Calculated properties

In8TeSSe6 (R3m), -2% biaxial strain in the (0001) plane / PBEsol+D3(BJ) / hole effective mass m_h* harmonically averaged over directions: 0.188 mₑ
Ni3TeO6 (R3, No. 146) / DFT (PBEsol) (remark: doubtful: the gap is so narrow that the bands may be inverted) / hole effective mass m_h* harmonically averaged over directions: 2.578 mₑ
ordered InSe0.5S0.5 (Pmn21, No. 31), (001)-plane biaxial strain: +0.8% / DFT (PBE) / hole effective mass m_h* harmonically averaged over directions: 0.676 mₑ / E(ε) − E(0): 0.363 meV per atom / average in-plane stress (σ_xx + σ_yy)/2 (tensile > 0): 0.291 GPa
LuRbSbI (R3m, No. 160), P = 4 GPa / DFT (PBE) / hole effective mass m_h* harmonically averaged over directions: 0.595 mₑ
AlGa2GdO6 (Cm, No. 8) / DFT (PBE) (remark: doubtful) / hole effective mass m_h* harmonically averaged over directions: 2.148 mₑ
tetragonal zircon BiVO4 (I41/amd), +2.4% uniaxial strain along [110] / DFT (LDA) / hole effective mass m_h* harmonically averaged over directions: 0.755 mₑ / E(ε) − E(0): 0.669 meV per atom / uniaxial stress (tension positive): 0.667 GPa
AlB3N4 (P-6m2, No. 187) / DFT (LDA) / hole effective mass m_h* harmonically averaged over directions: 1.258 mₑ
ZrPtS4 (P2/m) / PBE+rVV10L / hole effective mass m_h* harmonically averaged over directions: 0.511 mₑ
TiPbBa2O6 (Pmm2, No. 25), uniaxial strain ∥ [100]: -2.4% / DFT (r2SCAN) (remark: doubtful) / hole effective mass m_h* harmonically averaged over directions: 2.193 mₑ
Cs6OCl4 (R-3c, No. 167), uniaxial strain ∥ [0001]: -1% / DFT (r2SCAN) (remark: doubtful) / hole effective mass m_h* harmonically averaged over directions: 5.910 mₑ
ordered AlSe0.5S0.5 (P-6m2, No. 187) / PBE+D4 / hole effective mass m_h* harmonically averaged over directions: 0.490 mₑ / polycrystalline shear modulus in the Voigt-Reuss-Hill approximation: 21.47 GPa / VRH Young's modulus: 53.47 GPa / elastic modulus C11: 105.8 GPa / elastic modulus C12: 27.83 GPa
ordered AlP0.25As0.75 (Cm, No. 8) / PBEsol+D3(BJ) / hole effective mass m_h* harmonically averaged over directions: 0.314 mₑ
SnZnBr6, atomically thin sheet, both in-plane lattice constants changed by +1% / PW91 (remark: doubtful) / hole effective mass m_h* harmonically averaged over directions: 2.682 mₑ
TiGe3O8 (Immm), on the lattice of TiSi3O8 / DFT (PBEsol) / hole effective mass m_h* harmonically averaged over directions: 1.313 mₑ
Hg3PbS4 (R3m, No. 160) / DFT (PBEsol) (remark: doubtful: the gap is so narrow that the bands may be inverted) / hole effective mass m_h* harmonically averaged over directions: 0.263 mₑ
antifluorite Na2Se, (110)-plane biaxial strain: +2% / PBEsol+SOC / hole effective mass m_h* harmonically averaged over directions: 0.704 mₑ
ordered In4Ge0.5Si0.5O8 (P-1, No. 2), P = 2 GPa / DFT (PBE) (remark: doubtful) / hole effective mass m_h* harmonically averaged over directions: 4.828 mₑ
WCaSr2O6 (Pmmn, No. 59) / DFT (PBE) / hole effective mass m_h* harmonically averaged over directions: 1.732 mₑ
NbVK2O6 (Fm-3m, No. 225) / DFT (LDA) (remark: doubtful) / hole effective mass m_h* harmonically averaged over directions: 1.379 mₑ
HfZnO3 (R3c, No. 161) / DFT (PBE) (remark: doubtful) / hole effective mass m_h* harmonically averaged over directions: 2.942 mₑ
GaSc2YN4 (C2/m, No. 12), uniaxial strain ∥ [001]: -1.2% / DFT (r2SCAN) / hole effective mass m_h* harmonically averaged over directions: 0.328 mₑ
Ti2PbBaO6 (Amm2, No. 38) / DFT (PBE) (remark: doubtful) / hole effective mass m_h* harmonically averaged over directions: 1.465 mₑ
ordered WS1.5Se0.5 (P3m1, No. 156), uniaxial strain ∥ [11-20]: +2% / GFN1-xTB (tight binding) / hole effective mass m_h* harmonically averaged over directions: 0.678 mₑ / E(ε) − E(0): 3.938 meV per atom / uniaxial stress (tension positive): 3.527 GPa
AsI3 (R-3, No. 148) / DFT (LDA) / hole effective mass m_h* harmonically averaged over directions: 0.806 mₑ
ordered Se1.5S5.5As (P-1, No. 2), uniaxial strain ∥ [001]: +1.6% / PBE+D3(BJ) (remark: doubtful) / hole effective mass m_h* harmonically averaged over directions: 1.413 mₑ
monoclinic HfO2 (P21/c, No. 14), P = 3 GPa / DFT (PBEsol) (remark: doubtful) / hole effective mass m_h* harmonically averaged over directions: 3.076 mₑ
ordered W0.5Mo0.5SSe (Pm, No. 6) / optB88-vdW / hole effective mass m_h* harmonically averaged over directions: 0.773 mₑ
ordered Sn0.5Ge0.5S0.25Se0.75 (Pm, No. 6), +2.25% shear deformation between [001] and [100] / DFT (PBE) / hole effective mass m_h* harmonically averaged over directions: 0.436 mₑ
SnSi2O6 (C222, No. 21) / DFT (LDA) (remark: doubtful) / hole effective mass m_h* harmonically averaged over directions: 1.911 mₑ
ordered Na0.5Li0.5NbO3 (R3, No. 146) / DFT (PBE) / hole effective mass m_h* harmonically averaged over directions: 2.682 mₑ
SnHfSr2O6 (P4/mmm, No. 123) / DFT (PBEsol) (remark: doubtful) / hole effective mass m_h* harmonically averaged over directions: 1.125 mₑ
Sc2GaAl3N6 (P3m1) / rSCAN / hole effective mass m_h* harmonically averaged over directions: 0.701 mₑ